[DFT (PBEsol)] K2Li4AsSb (Pmm2) (remark: doubtful): ε_s = 11.7
[DFT (r2SCAN)] Sn7Ge (No. 8), under 4 GPa: maximum first-shell Ge–neighbour separation r_max = 2.655 Å, relative volume variation = -7.191 %
[hybrid DFT (HSE06)] TlYTe2 (No. 160): wavenumber of the lowest-lying optical phonon at the Brillouin zone centre (negative if imaginary) = 41.17 cm^-1
[DFT (PBEsol)] β-NaN3: calculated smallest direct gap = 4.422 eV
[DFT (r2SCAN)] LaCo3Pd2 (Cmmm) (remark: without LO-TO splitting): ω_max(Γ) = 284 cm^-1
[DFT (PBEsol)] ScMoN3 (No. 63): wavenumber of the lowest-lying optical phonon at the Brillouin zone centre (negative if imaginary) = 72.75 cm^-1
[DFT (PBEsol)] Ga3AlPAs3 (No. 25), +1.5% biaxial strain parallel to (001) (remark: doubtful): ε_s = 14.3
[DFT (PBEsol)] Li2HgSiSe4 (No. 121): effective mass of electrons = 0.16 m₀
[GFN1-xTB (tight binding)] Si3Ge2Sn (No. 119), uniaxial strain ε = -1.2% along [001]: wavenumber of the lowest-lying optical phonon at the Brillouin zone centre (negative if imaginary) = 49.26 cm^-1
[hybrid DFT (HSE06)] delafossite PtCoO2, +3% biaxial strain parallel to (10-10): V/N = 10.5 Å3/atom
[HSE06+D3(BJ)] Sc2SnSi3O11 (No. 1): wavenumber of the lowest-lying optical phonon at the Brillouin zone centre (negative if imaginary) = 65.31 cm^-1
[DFT-LDA] Cu2ZrTe3 (C2/m), at 2 GPa: density of states within about 0.4 eV of the Fermi energy = 0.141 states/eV per atom
[DFT (PBEsol)] L12 NbAl3: density of states within about 0.2 eV of the Fermi energy = 0.548 states/eV per atom, Fermi-surface average of v_F = 5.316 10⁵ m/s
[MACE-MPA-0+D3(BJ) (machine-learned potential)] Zn5Se2Te3 (R3m): V/N = 26.2 Å3/atom
[DFT (PBEsol)] Ag4S3O3 (P1), -2% biaxial strain in the (100) plane: E(ε) − E(0) = 3.116 meV atom⁻¹, average of the two in-plane principal stresses (tension taken as positive) = -1.499 GPa
[PBE0] K2HfCl2I4 (No. 12) (remark: without LO-TO splitting): ω_max(Γ) = 294 cm^-1